Pt2NiCuAl5 (P3m1), +1.5% uniaxial strain along [0001] by GGA-PBEsol (remark: doubtful) -> energy relative to the unstrained cell 0.729 meV/atom